Calculated properties

Crystal & System & Functional & Remark & Result \\
\hline
amorphous TiO2 with 4.1 OH per 100 Å² of surface & reaction O-[C4H12NSi]* + MoCl5 → O-MoCl4* + [C4H12NSi]Cl* at a full inhibitor layer of bis(dimethylamino)dimethylsilane (bound by SiMe2(NMe2)2 + H* → SiC4H12N* + C2H7N; 2.0 per nm²), less one molecule per cell,, in-plane cell area 1.46 nm² & r2SCAN+rVV10 & an unconfirmed saddle; one patch of a glass that a learned potential made & Si–Cl distance between the reacting atoms in the transition state 2.38 Å; Mo–O distance between the reacting atoms in the transition state 1.88 Å; Si–O distance between the reacting atoms in the transition state 1.88 Å; Mo–Cl distance between the reacting atoms in the transition state 2.48 Å \\
β-Si3N4(0001) with 6.0 OH and 6.0 NH per nm² & reaction O-[C3H9Si]* + HfCl4 → O-HfCl3* + [C3H9Si]Cl at a full inhibitor layer of (dimethylamino)trimethylsilane (bound by SiMe3(NMe2) + H* → SiC3H9* + C2H7N; 2.0 per nm²), less one molecule per cell,, 1.50 nm² cell & r2SCAN+rVV10 & the slab has a lower form & Si–Cl distance between the reacting atoms in the transition state 2.50 Å; Hf–O distance between the reacting atoms in the transition state 2.18 Å; Si–O distance between the reacting atoms in the transition state 2.26 Å; Hf–Cl distance between the reacting atoms in the transition state 2.60 Å \\
amorphous SiO2 with 4.1 OH per 100 Å² of surface & reaction O-[C3H9Si]* + HfCp2Cl2 → O-Hf(C5H5)2Cl* + [C3H9Si]Cl (HfCp2Cl2 = dichlorobis(cyclopentadienyl)hafnium) at a full inhibitor layer of (dimethylamino)trimethylsilane (bound by SiMe3(NMe2) + H* → SiC3H9* + C2H7N; 2.8 per nm²), in-plane cell area 1.45 nm² & r2SCAN+rVV10 & one patch of a glass that a learned potential made; the slab has a lower form & Si–Cl distance between the reacting atoms in the transition state 2.54 Å; Hf–O distance between the reacting atoms in the transition state 2.29 Å; Si–O distance between the reacting atoms in the transition state 2.28 Å; Hf–Cl distance between the reacting atoms in the transition state 2.61 Å \\
amorphous Al2O3 with 7.2 OH per nm² & reaction O-[C4H11Si]* + MoCl5 → O-MoCl4* + [C4H11Si]Cl at a full inhibitor layer of butylsilane (bound by SiH3(nBu) + H* → SiC4H11* + H2; 2.7 per nm²), 1.11 nm² cell & r2SCAN+rVV10 & an unconfirmed saddle; one patch of a glass that a learned potential made; the slab has a lower form & Si–Cl distance between the reacting atoms in the transition state 2.30 Å; Mo–O distance between the reacting atoms in the transition state 1.91 Å; Si–O distance between the reacting atoms in the transition state 1.94 Å; Mo–Cl distance between the reacting atoms in the transition state 2.50 Å \\
amorphous Ta2O5 with 4.7 OH per nm² & reaction O-[C4H12NSi]* + MoCl5 → O-MoCl4* + [C4H12NSi]Cl at a full inhibitor layer of bis(dimethylamino)dimethylsilane (bound by SiMe2(NMe2)2 + H* → SiC4H12N* + C2H7N; 3.1 per nm²), less one molecule per cell,, 1.27 nm² cell & r2SCAN+rVV10 & an unconfirmed saddle; one patch of a glass that a learned potential made; other bonds change too; the slab has a lower form & Si–Cl distance between the reacting atoms in the transition state 2.49 Å; Mo–O distance between the reacting atoms in the transition state 1.73 Å; Si–O distance between the reacting atoms in the transition state 2.04 Å; Mo–Cl distance between the reacting atoms in the transition state 2.53 Å \\
amorphous HfO2 with 6.7 OH per 100 Å² of surface & reaction O-[C3H9Si]* + HfCl4 → O-HfCl3* + [C3H9Si]Cl at a full inhibitor layer of (dimethylamino)trimethylsilane (bound by SiMe3(NMe2) + H* → SiC3H9* + C2H7N; 2.5 per nm²), less one molecule per cell,, in-plane cell area 1.19 nm² & r2SCAN+rVV10 & one patch of a glass that a learned potential made & Si–Cl distance between the reacting atoms in the transition state 2.38 Å; Hf–O distance between the reacting atoms in the transition state 1.98 Å; Si–O distance between the reacting atoms in the transition state 2.30 Å; Hf–Cl distance between the reacting atoms in the transition state 2.59 Å \\